First-principles data

We ran HSE06+SOC on the GaAs$_{1-x}$P$_x$ (x = 0.125)/GaAs$_{1-x}$Sb$_x$ (x = 0.1875) interface on GaAs(001) and found that its CBM of the second layer relative to the first layer is -0.076 eV, its VBM of the first layer relative to the second layer is -0.336 eV, its calculated band gap of the first layer is 1.401 eV and its calculated band gap of the second layer is 0.989 eV.

When Ge in place of Si at the interface of SiO2 on Si(001), rough model (1.69×10¹⁴ per cm²) is calculated with HSE06 hybrid DFT (remark: energies inside the oxide are probably several eV too high; an idealized interface; this method failed its lab check), the total energy with the impurity replacing Si in the interior of Si minus that with it at the main interface site is 0.08 eV, the substitutional impurity energy in the third atomic plane of silicon, referenced to the principal interface site is 0.00 eV, the energy change on moving the impurity from the main interface site to a substitutional site in the second atomic layer of Si is 0.02 eV and the energy at the Si site in bulk SiO$_2$ relative to the main interface site is 3.86 eV.